First-principles data

monoclinic HfO2, Sc_{Hf}–H_{i} center, charge -1, spin 1/2, about C1 symmetry, nucleus: Sc with 7 O at 2.10 to 2.23 Å and 1 H at 2.38 Å, part of the defect, 4.14 Å from the atom with the most spin by r2SCAN on HSE06 geometries (remark: this charge is never the stable one) -> net spin on the atom (in its Voronoi cell) 0.016 electrons
gaseous SiHMeCl, name: chlorohydrido(methyl)silicon by binary-encounter-Bethe (BEB) theory on G0W0 levels//ωB97X-D3(BJ) (remark: not checked against measurements) -> total electron-impact ionization cross section at 10 eV 0.194 Å², total electron-impact ionization cross section at 12 eV 0.512 Å², total electron-impact ionization cross section at 15 eV 1.74 Å², total electron-impact ionization cross section at 20 eV 4.38 Å², total electron-impact ionization cross section at 30 eV 7.83 Å², total electron-impact ionization cross section at 50 eV 10.3 Å²